{"formula": "Mn₂CuSnS₄", "sg": "I4̄2m", "xc": "vdW-DF-C09", "remark": "doubtful: it includes the strain energy of another functional's geometry", "E_f [eV atom⁻¹]": -0.5}
{"formula": "CoNi2Cu2Al5", "sg": "P4mm", "xc": "PBEsol", "E_f [eV atom⁻¹]": -0.5}
{"formula": "In₂Si", "sg": "Fm3̄m", "xc": "r²SCAN", "E_f [eV atom⁻¹]": 0.2}
{"formula": "ZrTa₃Al₂", "sg": "Fmm2", "xc": "PBEsol", "E_f [eV atom⁻¹]": -0.2}
{"formula": "LiAlSe₂", "sg": "I4/mcm", "xc": "PBEsol", "E_f [eV atom⁻¹]": -1.0}
{"formula": "C₈H₂₄Cl₂AgN₄O₈", "sg": "P1̄", "xc": "PBEsol+D3(BJ)", "remark": "doubtful: it includes the strain energy of another functional's geometry", "E_f [eV atom⁻¹]": -0.2}
{"formula": "CsBe4Sb3", "sg": "P4/mmm", "xc": "PBEsol", "E_f [eV atom⁻¹]": 0.1}
{"formula": "Hf₄IrRh₃As₄", "sg": "P4̄3m", "xc": "rSCAN", "remark": "doubtful: it includes the strain energy of another functional's geometry", "E_f [eV atom⁻¹]": -1.1}
{"formula": "PbCd₂S₃", "sg": "C2/c", "xc": "r2SCAN-L", "remark": "doubtful: it includes the strain energy of another functional's geometry", "E_f [eV atom⁻¹]": -0.7}
{"formula": "VMo₃", "sg": "Fm3̄m", "xc": "HSE06", "remark": "doubtful: it includes the strain energy of another functional's geometry", "E_f [eV atom⁻¹]": -0.1}
{"formula": "ScBiTe", "sg": "P4/nmm", "xc": "r²SCAN", "E_f [eV atom⁻¹]": -0.9}
{"formula": "Mg₆CdAl", "sg": "P4/mmm", "xc": "PBEsol", "E_f [eV atom⁻¹]": 0.0}
{"formula": "CaPbAg₄Ge₂S₈", "sg": "P222", "xc": "PBEsol", "E_f [eV atom⁻¹]": -0.5}
{"formula": "Be2SSe", "sg": "I-42d", "xc": "PBEsol", "E_f [eV atom⁻¹]": -1.0}
{"formula": "C₂H₂Cl₄", "sg": "P2₁/c", "xc": "rMS-RPBEl", "remark": "doubtful: it includes the strain energy of another functional's geometry", "E_f [eV atom⁻¹]": -0.1}
{"formula": "MgCdZn₂O₄", "sg": "Cmmm", "xc": "HSE06", "remark": "doubtful: it includes the strain energy of another functional's geometry", "E_f [eV atom⁻¹]": -1.6}